DFT results

monoclinic hafnium(IV) oxide (P2₁/c), complex formed by an O interstitial and S at the O position by DFT-HSE06 -> net spin moment (charge -2) 0 μB
4H-carborundum, complex formed by vanadium at the Si position and Cl at the C position by DFT-HSE06 (remark: another spin is within 0.1 eV) -> net spin moment (charge +1) 3 μB, net spin moment (charge 0) 2 μB
α-aluminum(III) oxide (R3̄c), complex formed by Mg at the Al position and Mg at the Al position by DFT-HSE06 (remark: the host may rearrange around Mg_Al–Mg_Al(+2); another spin is within 0.1 eV) -> net spin moment (charge +2) 2 μB
monoclinic zirconium(IV) oxide (P2₁/c), complex formed by Ti at the Zr position and Si at the Zr position by DFT-HSE06 (remark: the host may rearrange around Si_Zr–Ti_Zr(+2)) -> net spin moment (charge +2) 2 μB
α-quartz silicon(IV) oxide, complex formed by a F interstitial defect and Mg at the Si position by DFT-HSE06 (remark: Mg_Si–F_i(+1) can rearrange into a lower defect; the host may rearrange around Mg_Si–F_i(+1); Mg_Si–F_i can rearrange into a lower defect) -> net spin moment (charge +1) 0 μB
ordered Hf₀.₅Zr₀.₅O₂ (Pc), complex formed by Sr at the Hf position and Ga at the Hf position, ordered alloy by DFT-HSE06 (remark: the host may rearrange around Ga_Hf–Sr_Hf(0)) -> net spin moment (charge 0) 1 μB